We ran r2SCAN+rVV10 on SnBeAg2S4 (space group I-42m, No. 121) and found that its cell volume per atom is 20.8 Å^3/atom.
When PbMoTi2 (space group P4/mmm, No. 123) is calculated with DFT (LDA), the cell volume per atom is 16.9 Å^3/atom.
When Au7Pd5 (space group C2/m, No. 12) is calculated with r2SCAN+rVV10, the crystal density is 16.37 g/cm^3, the energy relative to competing phases is 29 meV atom⁻¹, the crystal binding energy relative to isolated atoms is 4.15 eV/atom and the total density of states (TDOS) at E_F is 0.36 per eV per atom.
We ran r2SCAN+rVV10 on CdCu2GeTeSe3 (space group Cm, No. 8) and found that its total magnetic moment per atom is 0.00 μB/atom.
We ran the study of a defect (r2SCAN, against HSE06's band edges) on the point defect Si_{O} in cuprite Cu2O and found that its defect formation energy (DFE) with E_F at the center of the band gap, under defect-favoring growth conditions is 7.87 eV.
When Zr3ZnN (space group Cmcm) is calculated with DFT (r2SCAN), the lowest antisite pair formation energy is 3.36 eV.
We ran DFT (r2SCAN) on inverse Heusler AlCoFe2 and found that its ΔE_f is -0.22 eV/atom.
When the (001) face of BaCdSe2O6 (space group Pnma, No. 62) is calculated with G0W0@r2SCAN, with the vacuum from r2SCAN, the G0W0 ionization potential is 7.56 eV and the G0W0 electron affinity is 1.83 eV.